formula	case	functional	mean bond length at O sites [Å]
undoped tetragonal ZrO2 (P42/nmc) with charge-uncompensated vacancies on 1.56% of O sites	sharing the in-plane lattice of the polar phase's (111) film at -2% biaxial strain, in the orientation where its own energy is lowest, Zr32O63 computational cell	r2SCAN+rVV10	2.146